| crystal | symmetry | system | theory | remark | result | expt. |
|---|---|---|---|---|---|---|
| ordered AlP₀.₆As₀.₄ | #44 | - | GGA-PBEsol | - | formation energy -0.5 eV/atom | - |
| ordered PtGe₀.₅Si₀.₅ | - | slab model of the (001) surface, thickness: approx. 11 Å, indexing: ordered cell, substitution: C for outermost Si | GGA-PBEsol | - | avg. NN distance rNN 2.201 Å; distance between the outermost atomic planes 8.608 Å; substituent–host nearest-neighbor distance in the film 1.926 Å | - |
| PbSn₃O₈(010) | #65 | 3.5 Å thick layer | GGA-PBE | - | specific surface energy 1.2 J/m² | - |
| Pb₃MgSe₂Te₂ | #166 | - | PBEsol0 | - | computed largest spacing between adjacent energy levels near the Fermi level 1.292 eV; computed E_gap (HOMO-LUMO) 1.292 eV | - |
| CaSc2ZrO6 | P21/c | (010) surface, 10.3 Å film | PET-OMat-S (machine-learned potential) | - | specific surface energy 0.4 J/m² | - |
| Cu₂ZrP₂(0001) | #164 | 12.2 Å thick layer | vdW-DF-C09 | doubtful: it includes the strain energy of another functional's geometry | specific surface energy 1.2 J/m² | - |
| beta-Si₃N₄(0001) | - | 4.4 Å thick layer | DFT-LDA | - | electron affinity (EA) 4.9 eV | Si3N4 (amorphous): electron affinity = 2.1 eV |
| PdBr₂ | #166 | 2D sheet, 3 ML | rev-vdW-DF2 | - | computed VBM–CBM gap 0.0 eV | - |
| BAl₂P₂As(100) | #44 | 9.2 Å thick layer | r²SCAN | - | avg. NN distance rNN 2.115 Å; height difference between the highest and lowest nuclei in the film 7.737 Å; smallest interatomic separation 1.916 Å | - |
| Ru2GeSi | P21 | (100) surface, 14.3 Å film | GGA-PBEsol | - | WF 4.7 eV | - |
| MoP | P-6m2 | - | PET-MAD-S 1.6 (machine-learned potential) | - | formation energy -0.7 eV/atom | - |
| pyrite-type SiP₂(001) | #205 | 5.7 Å thick layer | GGA-PBEsol | - | WF 4.8 eV | - |